Crystal & Symmetry & Theory & Elastic constant C$_{46}$ [GPa] \\
\hline
MgGa$_6$Al$_5$ & C2/m & r2SCAN meta-GGA & 3.7 \\